| Crystal | Symmetry | Theory | Remark | Alloy formation enthalpy from the Pna21 parent compounds BiInO3 and BiYO3 [meV per atom] |
|---|---|---|---|---|
| Bi4YIn3O12 | P1 | rSCAN | doubtful: it includes the strain energy of another functional's geometry | 3.409 |